- amorphous InGaZnO4 (cooled at 3 K/ps), H atom (no metal; nearest O at 2.88 and 2.93 Å; H at 0.767 Å) at an O vacancy holding two H (charge +1; as H2; the missing O was bonded to 1 In, 1 Ga and 1 Zn; nearest metals In at 2.1 Å, Zn at 2.4 Å, Zn at 2.9 Å, Ga at 3.0 Å and Ga at 3.2 Å): LAK on r2SCAN geometries (remark: a learned potential made the glass; it may ionize in a larger cell; this form is never the stable one in HSE06) s-orbital spin population in the atom's PAW sphere -0.008 electrons